{"compound": "Si2GeO6", "space_group": "Cm", "method": "RPA@r2SCAN", "excess enthalpy over a mechanical mixture of C2/m GeO2 and C2/m SiO2 [meV atom⁻¹]": 22.19}